1. defect in Si with 1 extra As and 3 extra Si (q = +2, structure 498386): PBEsol energy relative to the starting structure -0.84 eV
2. ZrO2: monoclinic ZrO2 with 3 C and 1 H added, and 2 O removed, in charge state +1, structure 88fd64: PBEsol energy relative to the starting structure -5.67 eV
3. Al2O3: α-Al2O3 with 1 C and 1 H added, and 1 Al and 2 O removed, in charge state +2, structure 59e8b5: r²SCAN energy relative to the starting structure -0.54 eV
4. SiC: 4H-SiC with 2 C added and 1 Si removed, structure be7b9d: r²SCAN energy relative to the starting structure -4.18 eV